At the DD-r2SCAN level, a platinum-on-aluminum substitution (Pt$_{\mathrm{Al}}$) in wurtzite aluminum nitride (total spin moment of 2 μB in the +1 charge state and 3 μB in the 0 charge state) (remark: such values missed their lab check) shows an E$_{rel}$ (q = +1, from the q = 0 geometry) of 0.74 eV, a S$_{HR}$ in charge state +1, from the geometry of charge state 0 of 25, an effective harmonic phonon energy of the q = +1 potential energy curve in the +1/0 configuration coordinate diagram of 24 meV, an E$_{rel}$ (q = 0, from the q = +1 geometry) of 0.87 eV, a S$_{HR}$ in charge state 0, from the geometry of charge state +1 of 28 and an effective harmonic phonon energy of the q = 0 potential energy curve in the +1/0 configuration coordinate diagram of 26 meV.
At the HISS level, a sulfur-on-oxygen substitution (S$_{\mathrm{O}}$) in HZO (HfZrO$_{4}$) (#7) (O site, CN = 2 Hf + 1 Zr, ⟨d⟩ = 2.11 Å, M = 1 μB (q = +3) and 0 μB (q = +2), metastable geometry for q = +3) (remark: one charge is never the lowest (negative U); such values missed their lab check) shows an E$_{rel}$ (q = +3, from the q = +2 geometry) of 1.07 eV, a S$_{HR}$ in charge state +3, from the geometry of charge state +2 of 31, an effective harmonic phonon energy of the q = +3 potential energy curve in the +3/+2 configuration coordinate diagram of 28 meV, an E$_{rel}$ (q = +2, from the q = +3 geometry) of 1.46 eV, a S$_{HR}$ in charge state +2, from the geometry of charge state +3 of 41 and an effective harmonic phonon energy of the q = +2 potential energy curve in the +3/+2 configuration coordinate diagram of 31 meV.
At the HISS level, Ba on Hf's site next to a vacancy of O in monoclinic HfO2 (P21/c) (on the O site with 3 Hf neighbours at a mean 2.08 Å, net spin 1 μB at charge +1 and 0 μB at charge 0) (remark: one charge is never the lowest (negative U); such values missed their lab check) shows an E$_{rel}$ (q = +1, from the q = 0 geometry) of 1.31 eV, a S$_{HR}$ in charge state +1, from the geometry of charge state 0 of 36, an effective harmonic phonon energy of the q = +1 potential energy curve in the +1/0 configuration coordinate diagram of 32 meV, an E$_{rel}$ (q = 0, from the q = +1 geometry) of 1.47 eV, a S$_{HR}$ in charge state 0, from the geometry of charge state +1 of 38 and an effective harmonic phonon energy of the q = 0 potential energy curve in the +1/0 configuration coordinate diagram of 34 meV.
At the DD-r2SCAN level, substitutional aluminum paired with substitutional tellurium (Al$_{\mathrm{Si}}$–Te$_{\mathrm{Si}}$) in diamond cubic silicon (total spin moment of 0 μB in the +1 charge state and 1 μB in the 0 charge state) (remark: depends on the cell's size; such values missed their lab check) shows an E$_{rel}$ (q = +1, from the q = 0 geometry) of 0.04 eV, a S$_{HR}$ in charge state +1, from the geometry of charge state 0 of 2.0, an effective harmonic phonon energy of the q = +1 potential energy curve in the +1/0 configuration coordinate diagram of 19 meV, an E$_{rel}$ (q = 0, from the q = +1 geometry) of 0.03 eV, a S$_{HR}$ in charge state 0, from the geometry of charge state +1 of 1.8 and an effective harmonic phonon energy of the q = 0 potential energy curve in the +1/0 configuration coordinate diagram of 16 meV.
At the DFT-r2SCAN level, a zinc-on-gallium substitution paired with hydrogen at an interstitial site (Zn$_{\mathrm{Ga}}$–H$_{\mathrm{i}}$) in beta-gallium(III) oxide (#12) (4-fold O-coordinated Ga site, mean distance 1.84 Å, total magnetic moment 1 μB for q = +1 and 0 μB for q = 0) (remark: from an extrapolated curve; such values missed their lab check) shows an E$_{rel}$ (q = +1, from the q = 0 geometry) of 0.71 eV and a S$_{HR}$ in charge state +1, from the geometry of charge state 0 of 19.
According to DFT-HSE06, a fluorine-on-oxygen substitution (F$_{\mathrm{O}}$) in theta-aluminum oxide (O site, CN = 3 (Al), d$_{avg}$ = 1.79 Å, M = 0 μB (q = +1), 1 μB (q = 0), metastable at q = +1) (remark: one charge is never the lowest (negative U); from an extrapolated curve; such values missed their lab check) has an E$_{rel}$ (q = 0, from the q = +1 geometry) of 2.35 eV and a S$_{HR}$ in charge state 0, from the geometry of charge state +1 of 40.
According to DFT-HSE06, an iron-on-silicon substitution (Fe$_{\mathrm{Si}}$) in 4H-silicon carbide (hexagonal Si site, spin moment 5 μB in charge state -1 and 4 μB in charge state -2) (remark: such values missed their lab check) has an E$_{rel}$ (q = -1, from the q = -2 geometry) of 0.27 eV, a S$_{HR}$ in charge state -1, from the geometry of charge state -2 of 2.9, an effective harmonic phonon energy of the q = -1 potential energy curve in the -1/-2 configuration coordinate diagram of 84 meV, an E$_{rel}$ (q = -2, from the q = -1 geometry) of 0.26 eV, a S$_{HR}$ in charge state -2, from the geometry of charge state -1 of 2.8 and an effective harmonic phonon energy of the q = -2 potential energy curve in the -1/-2 configuration coordinate diagram of 83 meV.